Compound	Symmetry	Functional	Remark	Bulk modulus B0 [GPa]
tetragonal MgRhZn	I4mm, #107	GGA-PBEsol	-	99
Lu4O	Pm-3m	MACE-MPA-0 (machine-learned potential)	-	61
orthorhombic Zr3GeO8	Pmmm, #47	HSE	-	220
rhombohedral CsNa2Au3Bi2	R-3m, #166	GGA-PBEsol	doubtful: it relaxed to a cell whose proportions differ from the given one's by over 8%	21
trigonal MgTlBiCl6	P312, #149	PET-OMat-S (machine-learned potential)	-	16
BeCd3Te3Se	R3m	GGA-PBEsol	-	48
orthorhombic K2PtO2	Cmc21, #36	GGA-PBEsol	-	62
monoclinic ordered Ga0.5Al0.5BN2	Pm, #6	GGA-PBEsol	-	264
rhombohedral MoSeTe	R3m, #160	rev-vdW-DF2	-	44
orthorhombic ordered MoGe0.5Si1.5	Amm2, #38	PET-MAD-S 1.6 (machine-learned potential)	-	184
Ta2SiGe3	C2	GGA-PBEsol	-	166
ThSe2Cl2	C2/m	HSE06+D3(BJ)	-	25
orthorhombic CsKAgF5	Pmmm, #47	PET-MAD-S 1.6 (machine-learned potential)	-	22
monoclinic ordered Sr0.5Ca0.5Mg2PAs	Cm, #8	GGA-PBEsol	-	55
orthorhombic ordered Ba0.5Sr0.5PtGe3	Amm2, #38	MACE-MPA-0 (machine-learned potential)	-	73
MgSc2ZrO	P4/mmm	MACE-MPA-0 (machine-learned potential)	-	102
tetragonal La3ZnIn2	P4/mmm, #123	r²SCAN	-	49
orthorhombic KHg2InSe4	I222, #23	PET-MAD-S 1.6+D3(BJ) (machine-learned potential)	-	22
tetragonal TiRu2Sb	P4/mmm, #123	PET-MAD-S 1.6 (machine-learned potential)	-	173
trigonal SrLaAg2Si2	P-3m1, #164	SevenNet-l3i5 (machine-learned potential)	-	54
Au10SnGe	P-1	GGA-PBEsol	-	147
monoclinic ordered ScCuSTe0.5Se0.5	Cm, #8	GGA-PBEsol	-	64
tetragonal Nb5VAl2	I4/mmm, #139	GGA-PBEsol	-	167
BaCdTe2	I-4m2	SevenNet-l3i5 (machine-learned potential)	-	30
cubic Ca3AlN	Pm-3m, #221	SevenNet-l3i5 (machine-learned potential)	-	56
tetragonal AgZnVO4	I-4, #82	SevenNet-0 (machine-learned potential)	-	55
cubic Cu4ZnSn	F-43m, #216	PET-MAD-S 1.6 (machine-learned potential)	-	116
trigonal ordered ZrSe1.5Te0.5	P3m1, #156	rev-vdW-DF2	-	32
orthorhombic Zn2Cd3In2S8	F222, #22	GGA-PBEsol	-	50
BeZn3S4	P-43m	GGA-PBEsol	-	84
tetragonal BaAgN2	P4/mmm, #123	SevenNet-l3i5 (machine-learned potential)	-	64
hexagonal CrAs2	P63/mmc, #194	GGA-PBEsol	-	110